Simulation summary

Calculations on the gas-phase dissociation RhCp(chd)⁺ → Rh(chd) + Cp⁺ (chd: 1,3-cyclohexadiene) with ωB97M-V//ωB97X-D3(BJ) (remark: not checked against measurements) yield a dissociation energy at 0 K of 6.10 eV. Calculations on the gas-phase dissociation GaH3(PH3)⁺ (in loosely held pieces) → GaH2(PH3) + H⁺ with ωB97M-V//ωB97X-D3(BJ) (remark: not checked against measurements) yield a dissociation energy at 0 K of 8.73 eV. With ωB97M-V//ωB97X-D3(BJ), we obtain for the gas-phase dissociation MoCl5(NHMe)⁻ → MoCl4(NHMe)⁻ + Cl (remark: not checked against measurements; far from the other functionals) a dissociation energy at 0 K of 1.73 eV. Calculations on the gas-phase dissociation ReO2Br⁺ → ReOBr⁺ + O with ωB97M-V//ωB97X-D3(BJ) (remark: not checked against measurements) yield a dissociation energy at 0 K of 5.79 eV.